Simulation summary

- KBa2SbO (P4/mmm): DFT-HSE06 calculated smallest direct gap 0.863 eV